Calculated properties

Calculations on the (001) surface plane of fcc elemental silver (8.3 Å slab) with GGA-PBEsol yield a density of electronic states g(E) within roughly 0.2 eV on either side of the Fermi level of 0.279 states/eV per atom.
With optB88-vdW, we obtain for a sheet of WVS₄ (tungsten vanadium sulfide) (space group C2/m) (1L nanosheet) a density of electronic states g(E) within roughly 0.2 eV on either side of the Fermi level of 0.510 states/eV per atom.